An ordered monolayer of the phosphonic acid C11H25O3P (R-PO(OH)2 → RPO3H* + H*, R = undecyl, H* on a surface anion) on clean monoclinic HfO2(-111) was studied in BEEF-vdW on rev-vdW-DF2 geometries (remark: this kind of calculation missed its lab check; at one density or more, a proton has passed between the heads, so the equation gives their average form; at one density or more, protons moved, so the layer isn't quite the equation's product), where its most favorable packing density by energy per molecule (2.29 or 4.58) equals 2.29 molecules/nm².
An ordered monolayer of the thiol C12H10S (R-SH → RS* + H*, R = biphenyl-4-yl, H* on a surface anion) on bare anatase TiO2(101) slab was studied in rev-vdW-DF2 (remark: this kind of calculation missed its lab check; at one density or more, protons moved, so the layer isn't quite the equation's product), where its most favourable monolayer density in terms of energy per molecule (of 2.58, 3.45 and 5.17) equals 2.58 molecules/nm².
An ordered monolayer of the phosphonic acid C18H39O3P (R-PO(OH)2 → RPO3* + H2, R = octadecyl) on clean Cu(111) was studied in BEEF-vdW on rev-vdW-DF2 geometries (remark: this kind of calculation missed its lab check; at one density or more, includes a rearrangement of the surface), where its most favourable monolayer density in terms of energy per molecule (of 3.64, 4.55 and 5.21) equals 4.55 molecules/nm².
Within r²SCAN+rVV10 on rev-vdW-DF2 geometries, an ordered monolayer of the carboxylic acid C19H38O2 (R-COOH → RCOO* + ½ H2, R = octadecyl) on clean W(110) (remark: this kind of calculation missed its lab check; at one density or more, a carboxylate has bent over, and binds through its carbon too) is found to have a most favourable monolayer density in terms of energy per molecule (of 3.54, 4.04 and 4.72) of 3.54 molecules/nm².
An ordered monolayer of the aminosilane C8H21NSi (O-H* + R-SiMe2(NMe2) → O-SiMe2R* + HNMe2, R = butyl) on hydroxylated α-Al2O3(0001) (15.3 bridging OH/nm²) was studied in BEEF-vdW on rev-vdW-DF2 geometries (remark: this kind of calculation missed its lab check), where its most favourable monolayer density in terms of energy per molecule (of 2.04, 2.56 and 3.41) equals 2.04 molecules/nm².
An ordered monolayer of the carboxylic acid C12H24O3 (R-COOH → RCOO* + H*, R = 11-hydroxyundecyl, H* on a surface anion) on clean monoclinic WO3(001) was studied in BEEF-vdW on rev-vdW-DF2 geometries (remark: this kind of calculation missed its lab check; at one density or more, protons moved, so the layer isn't quite the equation's product), where its most favorable packing density by energy per molecule (1.84 or 3.69) equals 3.69 molecules/nm².
Within BEEF-vdW on rev-vdW-DF2 geometries, an ordered monolayer of the thiol C8H18S (R-SH → RS* + ½ H2, R = octyl) on bare TiN(100) (remark: this kind of calculation missed its lab check) is found to have a most favourable monolayer density in terms of energy per molecule (of 3.2, 3.74 and 4.48) of 3.74 molecules/nm².
An ordered monolayer of the phosphonic acid C8H19O3P (R-PO(OH)2 → RPO3H* + ½ H2, R = octyl) on clean Co(0001) was studied in r²SCAN+rVV10 on rev-vdW-DF2 geometries (remark: this kind of calculation missed its lab check), where its most favourable monolayer density in terms of energy per molecule (of 3.17, 3.81 and 4.76) equals 4.76 molecules/nm².
An ordered monolayer of the thiol C18H38S (R-SH → RS* + H*, R = octadecyl, H* on a surface anion) on clean monoclinic ZrO2(-111) was studied in optB88-vdW on rev-vdW-DF2 geometries (remark: this kind of calculation missed its lab check; at one density or more, protons moved, so the layer isn't quite the equation's product), where its most favorable packing density by energy per molecule (2.25 or 4.51) equals 2.25 molecules/nm².
An ordered monolayer of the thiol C8H18S (R-SH → RS* + ½ H2, R = octyl) on clean Pt(111) was studied in rev-vdW-DF2 (remark: this kind of calculation missed its lab check), where its most favourable monolayer density in terms of energy per molecule (of 3.75, 4.28 and 5) equals 3.75 molecules/nm².
An ordered monolayer of the thiol C7H8S (R-SH → RS* + H*, R = benzyl, H* on a surface anion) on clean Cu2O(111) surface was studied in BEEF-vdW on rev-vdW-DF2 geometries (remark: this kind of calculation missed its lab check; a non-stoichiometric surface may be more stable; at one density or more, the molecules pull a cation off the surface, and may etch it; at one density or more, includes a rearrangement of the surface), where its most favorable packing density by energy per molecule (3.23 or 4.84) equals 3.23 molecules/nm².
Within rev-vdW-DF2, an ordered monolayer of the thiol C10H5F17S (R-SH → RS* + H*, R = 1H,1H,2H,2H-perfluorodecyl, H* on a surface anion) on bare wurtzite ZnO(10-10) (remark: this kind of calculation missed its lab check) is found to have a most favourable monolayer density in terms of energy per molecule (of 1.99, 2.39 and 2.98) of 1.99 molecules/nm².
An ordered monolayer of the alkyne C8H6 (R-C≡CH → RCC* + ½ H2, R = phenyl) on clean Ru(0001) was studied in r²SCAN+rVV10 on rev-vdW-DF2 geometries (remark: this kind of calculation missed its lab check), where its most favourable monolayer density in terms of energy per molecule (of 3.17, 3.97 and 4.54) equals 3.17 molecules/nm².
Within BEEF-vdW on rev-vdW-DF2 geometries, an ordered monolayer of the sulfonic acid C4H10O3S (R-SO3H → RSO3* + ½ H2, R = butyl) on clean Mo(110) (remark: this kind of calculation missed its lab check) is found to have a most favourable monolayer density in terms of energy per molecule (of 3.58, 4.09 and 4.77) of 4.09 molecules/nm².
An ordered monolayer of the thiol C12H26S (R-SH → RS* + H*, R = dodecyl, H* on a surface anion) on clean GaN(10-10) surface was studied in optB88-vdW on rev-vdW-DF2 geometries (remark: this kind of calculation missed its lab check), where its most favourable monolayer density in terms of energy per molecule (of 2.43, 3.04 and 4.06) equals 4.06 molecules/nm².
An ordered monolayer of the thiol C6H6S (R-SH → RS* + ½ H2, R = phenyl) on clean Ag(111) was studied in r²SCAN+rVV10 on rev-vdW-DF2 geometries (remark: this kind of calculation missed its lab check; without the metal adatoms that real thiolates bind), where its most favourable monolayer density in terms of energy per molecule (of 3.47, 3.97 and 4.63) equals 3.47 molecules/nm².